{"formula": "ScNiGa5", "sg": "P4/mmm", "xc": "anisotropic Eliashberg theory in PBEsol", "superconducting critical temperature Tc (anisotropic Migdal–Eliashberg) [K]": 0.3}
{"formula": "NaPtGa2", "sg": "Fm-3m", "xc": "anisotropic Eliashberg theory in PBEsol", "superconducting critical temperature Tc (anisotropic Migdal–Eliashberg) [K]": 0.6}
{"formula": "CaAcSb", "sg": "I4/mmm", "xc": "anisotropic Eliashberg theory in PBEsol", "superconducting critical temperature Tc (anisotropic Migdal–Eliashberg) [K]": 0.0}
{"formula": "AlHf3N2", "sg": "P6_3/mmc", "xc": "anisotropic Eliashberg theory in PBEsol", "superconducting critical temperature Tc (anisotropic Migdal–Eliashberg) [K]": 0.4}
{"formula": "AlB2-type ScB2", "sg": "P6/mmm", "xc": "anisotropic Eliashberg theory in PBEsol", "superconducting critical temperature Tc (anisotropic Migdal–Eliashberg) [K]": 0.0}
{"formula": "BiPdTe", "sg": "P213", "xc": "anisotropic Eliashberg theory in PBEsol", "superconducting critical temperature Tc (anisotropic Migdal–Eliashberg) [K]": 0.2, "experiment": "superconducting temperature 1.2 K"}
{"formula": "KYPt2As2", "sg": "P6_3/mmc", "xc": "anisotropic Eliashberg theory in PBEsol", "superconducting critical temperature Tc (anisotropic Migdal–Eliashberg) [K]": 6.1}
{"formula": "TiReTc2", "sg": "Fm-3m", "xc": "anisotropic Eliashberg theory in PBEsol", "superconducting critical temperature Tc (anisotropic Migdal–Eliashberg) [K]": 8.9}
{"formula": "Heusler Cu2HfAl", "sg": "Fm-3m", "xc": "anisotropic Eliashberg theory in PBEsol", "superconducting critical temperature Tc (anisotropic Migdal–Eliashberg) [K]": 0.0}
{"formula": "LaAg5", "sg": "F-43m", "xc": "anisotropic Eliashberg theory in PBEsol", "superconducting critical temperature Tc (anisotropic Migdal–Eliashberg) [K]": 0.0}
{"formula": "PdAg2H2", "sg": "P-3m1", "xc": "anisotropic Eliashberg theory in PBEsol", "superconducting critical temperature Tc (anisotropic Migdal–Eliashberg) [K]": 2.1}
{"formula": "Ac2AgGa7", "sg": "P-4m2", "xc": "anisotropic Eliashberg theory in PBEsol", "superconducting critical temperature Tc (anisotropic Migdal–Eliashberg) [K]": 0.0}
{"formula": "NaTl2Sn", "sg": "I4/mmm", "xc": "anisotropic Eliashberg theory in PBEsol", "superconducting critical temperature Tc (anisotropic Migdal–Eliashberg) [K]": 2.5}
{"formula": "pyrite-type RhSe2", "xc": "anisotropic Eliashberg theory in PBEsol", "superconducting critical temperature Tc (anisotropic Migdal–Eliashberg) [K]": 10.6, "experiment": "superconducting temperature 6 K (C2)"}
{"formula": "CaRhSi2", "sg": "Cmcm", "xc": "anisotropic Eliashberg theory in PBEsol", "superconducting critical temperature Tc (anisotropic Migdal–Eliashberg) [K]": 4.6}
{"formula": "PdPtPo2", "sg": "P-3m1", "xc": "anisotropic Eliashberg theory in PBEsol", "superconducting critical temperature Tc (anisotropic Migdal–Eliashberg) [K]": 1.2}
{"formula": "BaPd2As4", "sg": "I4/mmm", "xc": "anisotropic Eliashberg theory in PBEsol", "superconducting critical temperature Tc (anisotropic Migdal–Eliashberg) [K]": 1.7}
{"formula": "TiMoTc2", "sg": "Fm-3m", "xc": "anisotropic Eliashberg theory in PBEsol", "superconducting critical temperature Tc (anisotropic Migdal–Eliashberg) [K]": 0.0}
{"formula": "BaCd2", "sg": "Imma", "xc": "anisotropic Eliashberg theory in PBEsol", "superconducting critical temperature Tc (anisotropic Migdal–Eliashberg) [K]": 0.1}
{"formula": "CaAc3P2Te2", "sg": "R-3m", "xc": "anisotropic Eliashberg theory in PBEsol", "superconducting critical temperature Tc (anisotropic Migdal–Eliashberg) [K]": 0.0}
{"formula": "LiScRuSn", "sg": "F-43m", "xc": "anisotropic Eliashberg theory in PBEsol", "superconducting critical temperature Tc (anisotropic Migdal–Eliashberg) [K]": 1.2}
{"formula": "ordered BaMg0.5Cd1.5", "sg": "R-3m", "xc": "anisotropic Eliashberg theory in PBEsol", "superconducting critical temperature Tc (anisotropic Migdal–Eliashberg) [K]": 5.7}
{"formula": "Sc2TcAl", "sg": "Fm-3m", "xc": "anisotropic Eliashberg theory in PBEsol", "superconducting critical temperature Tc (anisotropic Migdal–Eliashberg) [K]": 0.0}
{"formula": "rock-salt TiN", "xc": "anisotropic Eliashberg theory in PBEsol", "superconducting critical temperature Tc (anisotropic Migdal–Eliashberg) [K]": 9.1, "experiment": "superconducting temperature 4.86 K"}